Calculated properties

Formula & Space group & System & Method & Remark & Result \\
\hline
hydroxylated monoclinic ZrO2(-111), with 4.5 bridging OH per nm², carrying the product of Mo(CO)6 → Mo(CO)5* + CO & - & reaction Mo(CO)5* + H2 → Mo(CO)4(H2)* + CO, 1.33 nm² cell, gas at 10 Pa & transition-state theory on ωB97M-V//r²SCAN+rVV10 & not checked against measurements; the ligand could probably leave far faster unaided & log10 of the forward rate constant from the adsorbed state (s⁻¹) at 250 °C 4.2 \\
amorphous HfO$_2$ surface bearing 6.7 OH groups per nm² & - & reaction [C4H9S]* + HfCl4 → Cl* + [C4H9S]HfCl3 at a full inhibitor layer of butanethiol (bound by BuSH + OH* → C4H9S* + H2O; 3.3 per nm²), A = 1.19 nm², P = 10 Pa & transition-state theory on rev-vdW-DF2//r²SCAN+rVV10 & not checked against measurements; from a constrained structure, not a true saddle; one patch of a glass that a learned potential made; the products lie above the transition state; with estimated vibrations & log10 of net reaction events per site per second at 150 °C, disregarding competing reactions 0.3; log10 of net reaction events per site per second at 250 °C, disregarding competing reactions 0.5; log10 of net reaction events per site per second at 350 °C, disregarding competing reactions 0.2 \\
Ru(0001) surface with a 1/4 ML p(2×2) oxygen adlayer in hcp hollow sites & - & B atom (bonded to 3 F, and to O of the surface) of intact adsorbed BF3, at a coverage of 0.99/nm² & r²SCAN ΔSCF on r²SCAN+rVV10 geometries & its lab check passed, but had no case like this & Fermi-referenced B 1s XPS binding energy calibrated to a single measured peak 193.22 eV \\
CuAl2 & I4/mcm & free-standing 2.9 nm thick (100) film, 29 atomic layers, both faces Al-terminated and cut 1.09 Å above the next Al layer, 300 K, current along [010] & PBEsol on rescaled r²SCAN geometries & not checked against measurements & ballistic electrical conductance per unit transverse length 28.3 G₀/nm; G$_{ballistic}$/A 0.756 ×10¹⁵ S/m²; conductance per unit cross section relative to bulk in the ballistic limit 0.792; fraction of bulk conductivity at the same constant scattering time 0.662 \\
180° ferroelectric domain wall lying in the (11$\bar{2}$0) plane of wurtzite BN & - & armchair inversion domain boundary, -2% biaxial strain perpendicular to the c axis & HSE06 on r²SCAN+rVV10 geometries & not checked against measurements; small changes of the gap are unreliable & calculated energy gap (of a single domain, on the supercell's k-mesh) 6.32 eV; calculated energy gap (with the walls, on the supercell's k-mesh) 6.31 eV; VBM position relative to the single-domain VBM -0.03 eV; conduction band edge relative to a single domain's -0.04 eV \\
CH$_3$C(O)NCH$_2$* + O* → CH$_3$C(O)NCH* + OH* step on the (111) surface of Ni & - & - & RPBE//rev-vdW-DF2 & not checked against measurements & energy of reaction with all species adsorbed separately 0.37 eV \\
decomposition of an adsorbed C6 chain to adsorbed CCCCC and a carbon adatom on silicon-terminated TaSi$_2$(10$\bar{1}$2) & - & chain-C6: a chain of bare carbon atoms & optB88-vdW//rev-vdW-DF2 & the same calculation in rev-vdW-DF2 missed its lab check; the surface itself rearranges & reaction barrier measured from the adsorbed reactant 1.91 eV \\
W-doped t-Hf$_{0.5}$Zr$_{0.5}$O$_2$ (P42/nmc) with 6.25% of cation sites substituted and 3.12% of cation sites vacant for charge compensation & - & stress-free, Zr$_{15}$Hf$_{14}$W$_2$O$_{64}$ SQS supercell, one configuration & r²SCAN+rVV10 & the tetragonal cell is distorted, and is tetragonal only on average & effective coordination number of W 5.0; average bond length of W 1.868 angstrom; effective coordination number of Hf 6.6; average bond length of Hf 2.129 angstrom; effective coordination number of Zr 6.5; average bond length of Zr 2.139 angstrom \\
CH$_2$C(O)O(ads) → CHC(O)O(ads) + H(ads) on the Rh(211) surface & - & - & optB88-vdW//rev-vdW-DF2 & not checked against measurements & energy of reaction with all species adsorbed separately 0.15 eV \\
single Al adatom on the mixed Al–Au-terminated P21/m AuAl(10$\bar{1}$) surface & - & lowest-energy termination of the ideal cut, indices refer to the β = 92° cell & r2SCAN & not checked against measurements; may depend on the cell's size; this ideal face wouldn't be stable in equilibrium & E$_f$^eff at 300 °C (relative to stoichiometric bulk) -0.27 eV \\
one oxygen atom introduced into the amorphous Ru$_{37}$Ta$_{37}$N$_{26}$ structure & - & in one cell, at the most stable site, with nearby atoms Ru 2.04, Ta 2.05, Ta 2.11, Ta 2.12 Å away, without zero-point energy & PBEsol on rescaled r²SCAN geometries & not checked against measurements; a learned potential made the glass & solution energy E$_s$ per dissolved atom at the energetically preferred site, from O$_2$ gas (spin S = 1) -3.28 eV \\
Si(CH$_3$)$_2$(OH) adsorbed on the Mo (110) facet & - & - & r²SCAN+rVV10//rev-vdW-DF2 & the same calculation in rev-vdW-DF2 missed its lab check & formation energy referenced to gas-phase CH$_4$, SiH$_4$, H$_2$O and H$_2$ -2.11 eV \\
one Ag atom on free-standing pristine monolayer h-BN, at 4% biaxial tension & - & adsorption configuration, supercell of 72 atoms excluding the adatom & r²SCAN+rVV10 & - & top filled electronic level, measured from the vacuum level on the side where the atom sits -4.51 eV; LUMO energy relative to the vacuum level on the atom's side -3.26 eV \\
amorphous SiO2 with 1.4 free OH per nm² & - & etch step (*O)3Si(OH) + HF(g) → (*O)2SiF(OH) + *OH (HF breaking the Si-O back bond), at the Si that starts bonded to O at 1.62, O at 1.64, O at 1.64 and O at 1.66 Å, whose 1.64 Å bond breaks, 1.45 nm² cell & r²SCAN+rVV10 & one patch of a glass that a learned potential made; one site of one small amorphous model; the surface is metastable, as it has a lower form; charges from the smooth valence density & net Bader charge on the atoms originating from the gas, with the products adsorbed -0.18 e \\
gaseous Ga(allyl)Me2⁻ & - & doublet, anion of: (allyl)dimethylgallium & ωB97X-D3(BJ) & - & ZPE 3.793 eV \\
Ru$_{65}$P$_{35}$ in amorphous form & - & rapidly cooled from the liquid state & LDA on PBEsol geometries & a learned potential made the glass & density of states at the Fermi level 0.71 states/(eV atom) \\